Calculated properties

Q: What does r²SCAN give for a neutral missing Zn atom (V_Zn) in Ba3Zn5In2O11 in F-43m (Zn-rich chemical potentials)?
A: The formation energy is 5.6 eV.

Q: What does r²SCAN give for a neutral missing Sn atom (V_Sn) in HP-LaPdSn (Sn-rich chemical potentials)?
A: The formation energy is 2.2 eV.

Task: estimate the r²SCAN result for a neutral missing Cu atom (V_Cu) in Sc2CuSe in Cmcm (Cu-rich chemical potentials).
Answer: formation energy 1.3 eV

Q: What does r2SCAN+U give for a neutral missing Mn atom (V_Mn) in Na2MnO3 in C2/m (Mn-rich chemical potentials)?
A: The formation energy is 10.0 eV.

Task: estimate the r²SCAN result for a neutral Cu vacancy in Cu2GaSe2S in Cc (Cu-rich).
Answer: formation energy 1.3 eV

Q: What does LDA give for a neutral missing Mg atom (V_Mg) in MgAg in Pm-3m (Mg-rich chemical potentials)?
A: The formation energy is 1.7 eV.

Task: estimate the r²SCAN result for a neutral C vacancy in Hf2PbC in P63/mmc (C-rich).
Answer: formation energy 3.4 eV

Task: estimate the r²SCAN result for a neutral missing O atom (Va_O) in Zn2VO4 in Imma (O-rich chemical potentials).
Answer: formation energy 4.1 eV